Simulation summary

Zn2PdLaSi (space group Imm2) by rev-vdW-DF2 → DOS near EF (about ±0.4 eV) 0.504 states/eV per atom
Cu2Ca3O5 (space group Immm), neutral vacant copper site, 50-atom cell by AM05 → DOS near EF (about ±0.4 eV) 0.179 states/eV per atom
AlCr4W (space group F-43m), cobalt incorporated on the chromium sublattice, 1 in 16 by vdW-DF-C09 → DOS near EF (about ±0.4 eV) 0.826 states/eV per atom
dihafnium silicide (Hf2Si) (space group I4/mcm), nickel incorporated on the hafnium sublattice, 6.25% Ni by mBEEF → DOS near EF (about ±0.4 eV) 0.586 states/eV per atom